Computed values

According to transition-state theory on rev-vdW-DF2//r²SCAN+rVV10, the reaction Ru(chd)(CO)2* + H2 → RuH(CO)2(chd·H)* (and then RuC8H10O2 leaves to the gas) on TiN(111), with a full layer of O in the places of the next N, and H on one O in three, carrying the product of Ru(chd)(CO)3 → Ru(chd)(CO)2* + CO (10 Pa gas pressure, 0.93 nm² cell) (remark: not checked against measurements; a higher saddle may lie on the way; an unconfirmed saddle; an upper limit; from a constrained structure, not a true saddle) has a log10(net TOF / s⁻¹) at 150 °C, without competing reactions of -1.6, a log10(net TOF / s⁻¹) at 250 °C, without competing reactions of -0.5, a log10(net TOF / s⁻¹) at 350 °C, without competing reactions of 0.2 and a log10(net TOF / s⁻¹) at 450 °C, without competing reactions of 0.7. At the transition-state theory on r²SCAN+rVV10 level, the reaction GeCl4 → GeCl3* + Cl* on amorphous HfO2 surface with an OH density of 6.7 nm⁻² (10 Pa gas pressure, 1.19 nm² cell) (remark: this method missed its lab check on sticking probabilities; a higher saddle may lie on the way; a lower path may exist; one patch of a glass that a learned potential made; the product can fall back, so it assumes a further step that takes 1 s; with estimated vibrations) shows a log10(net TOF / s⁻¹) at 150 °C, without competing reactions of 2.1, a log10(net TOF / s⁻¹) at 250 °C, without competing reactions of 0.0, a log10(net TOF / s⁻¹) at 350 °C, without competing reactions of -2.2 and a log10(net TOF / s⁻¹) at 450 °C, without competing reactions of -3.9. At the r²SCAN+rVV10 level, the reaction C3H7O* + H2O → iPrOH + OH* at a full inhibitor layer of isopropanol (bound by iPrOH → C3H7O* + ½ H2; 3.4 per nm²) on bare Cu(111) (1.48 nm² cell) (remark: this method missed its lab check on layers' densities and losses) shows a ΔE‡ (from the adsorbed state) of 0.16 eV, an apparent barrier (transition state vs. separated reactants) of -0.23 eV, an adsorbed-product state energy with respect to the isolated reactants of -0.36 eV, an E(separated products) − E(separated reactants) of 0.53 eV and a desorption energy of the gaseous by-product of 0.89 eV. According to transition-state theory on rev-vdW-DF2//r²SCAN+rVV10, the reaction Ru(C6H6)(chd) → Ru(chd)* + C6H6* (Ru(C6H6)(chd) = (benzene)(1,3-cyclohexadiene)ruthenium) at a full inhibitor layer of bis(dimethylamino)dimethylsilane (bound by SiMe2(NMe2)2 → SiC6H17N2* + ½ H2; 1.9 per nm²) on Ru (0001), bare (10 Pa gas pressure, 1.57 nm² cell) (remark: not checked against measurements; from a constrained structure, not a true saddle; the inhibitors move aside, over an unknown barrier; the top may be a constrained point on the way into the layer; with estimated vibrations) has a log10(k/s⁻¹) from the adsorbed state at 250 °C of -0.9. According to optB88-vdW//r²SCAN+rVV10, the reaction O-H* + Ni(dmap)2 → O-Ni(dmap)* + Hdmap (Ni(dmap)2 = bis(1-dimethylamino-2-propoxo)nickel) on amorphous SiO2 surface with an OH density of 4.1 nm⁻² (surface cell area 1.45 nm²) (remark: r2SCAN+rVV10 missed its lab check on barriers; a spin crossing wasn't calculated; a structure isn't fully relaxed; an unconfirmed saddle; its electronic state is in doubt; one patch of a glass that a learned potential made; the path was followed in a higher electronic state; the slab has a lower form) has a ΔE‡ (from the adsorbed state) of 0.52 eV and an apparent barrier (transition state vs. separated reactants) of -1.69 eV. According to transition-state theory on optB88-vdW//r²SCAN+rVV10, the reaction Hf(NMe2)4 → C8H23HfN4* + H* (by C-H scission; Hf(NMe2)4 = tetrakis(dimethylamido)hafnium) at a full inhibitor layer of FC6H4NH2 (bound by FC6H4NH2 → C6H5NF* + ½ H2; 2.7 per nm²) on bare W(110) (1.48 nm² cell, gas at 10 Pa) (remark: not checked against measurements; other bonds change too; with estimated vibrations) has a log10(k/s⁻¹) from the adsorbed state at 250 °C of 13.0 and a log10 γ (γ = reaction probability per collision) at 250 °C of 0.0. According to transition-state theory on HSE06-D3(BJ)//r²SCAN+rVV10, the reaction [C6H6N]* + Ru(EtCp)2 → EtCp* + [C6H6N]Ru(EtCp) (Ru(EtCp)2 = bis(ethylcyclopentadienyl)ruthenium) at a full inhibitor layer of aniline (bound by aniline + OH* → C6H6N* + H2O; 2.7 per nm²) on Mo native oxide, modeled as a-MoO3 with 4.1 OH/nm² (10 Pa gas pressure, 1.46 nm² cell) (remark: not checked against measurements; a structure isn't fully relaxed; from a constrained structure, not a true saddle; one patch of a glass that a learned potential made; with estimated vibrations) has a log10(k/s⁻¹) from the adsorbed state at 250 °C of -7.6. According to r²SCAN+rVV10, the reaction Si-H* + HfCp(NMe2)3 → Si-Hf(C5H5)(NMe2)2* + HNMe2 (HfCp(NMe2)3 = (cyclopentadienyl)tris(dimethylamido)hafnium) on β-phase Si3N4 (0001) facet with areal densities [Si-H] = 6.0 nm⁻² and [NH] = 6.0 nm⁻² (surface cell area 1.50 nm²) (remark: not checked against measurements; the gaseous product is hardly bound there) has an adsorbed-product state energy with respect to the isolated reactants of 0.87 eV. At the r²SCAN+rVV10 level, HfCl4 adsorbed on a full inhibitor layer of acetic acid (bound by AcOH + OH* → C2H3O2* + H2O; 4.5 per nm²), less one molecule per cell, on hydroxylated monoclinic ZrO2 (-111) surface with a bridging OH density of 4.5 nm⁻² (surface cell area 1.33 nm²) (remark: not checked against measurements) shows an adsorption energy of the intact molecule, negative when bound of -2.30 eV. At the transition-state theory on ωB97M-V//r²SCAN+rVV10 level, the reaction MoOF3* + H2 → MoHF3(OH)* on AlN(0001) (3 NH2 + 1 NH3 on every four surface Al atoms) with the surface product of N-H* + MoOF4 → N-MoOF3* + HF (10 Pa gas pressure, 1.00 nm² cell) (remark: not checked against measurements; the adsorbed and transition states count from slightly different forms of the surface; the polar slab has an unscreened field; the precursor's own reaction is doubtful; the product can fall back, so it assumes a further step that takes 1 s; the reference surface relaxed to a lower form; with estimated vibrations) shows a log10(net TOF / s⁻¹) at 150 °C, without competing reactions of -20.8, a log10(net TOF / s⁻¹) at 250 °C, without competing reactions of -18.6, a log10(net TOF / s⁻¹) at 350 °C, without competing reactions of -17.5 and a log10(net TOF / s⁻¹) at 450 °C, without competing reactions of -16.8. According to transition-state theory on ωB97M-V//r²SCAN+rVV10, the reaction Si-H* + Hf(NEtMe)4 → Si-NEtMe* + HfH(NEtMe)3 (Hf(NEtMe)4 = tetrakis(ethylmethylamido)hafnium) on hydrogen-terminated silicon (110) surface with one H atom on each topmost Si (10 Pa gas pressure, 1.25 nm² cell) (remark: r2SCAN+rVV10 missed its lab check on sticking probabilities; crowded by its periodic images; from a constrained structure, not a true saddle; with estimated vibrations) has a log10(k/s⁻¹) from the adsorbed state at 250 °C of -0.5. At the rev-vdW-DF2//r²SCAN+rVV10 level, (benzene)(1,3-cyclohexadiene)ruthenium adsorbed on clean (001) surface of C54-TiSi2 (surface cell area 1.57 nm²) (remark: not checked against measurements; the adsorbed molecule has a nearly broken bond; the slab has a lower form) shows an adsorption energy of the intact molecule, negative when bound of -2.97 eV. At the transition-state theory on rev-vdW-DF2//r²SCAN+rVV10 level, the reaction C2H5O* + H2O → EtOH + OH* at a full inhibitor layer of ethanol (bound by EtOH → C2H5O* + ½ H2; 4.2 per nm²) on Pt (111), bare (10 Pa gas pressure, 1.67 nm² cell) (remark: r2SCAN+rVV10 missed its lab check on layers' densities and losses; other bonds change too; the loss may only thin the layer) shows a log10(net TOF / s⁻¹) at 150 °C, without competing reactions of -6.9, a log10(net TOF / s⁻¹) at 250 °C, without competing reactions of -5.3, a log10(net TOF / s⁻¹) at 350 °C, without competing reactions of -4.2 and a log10(net TOF / s⁻¹) at 450 °C, without competing reactions of -3.3.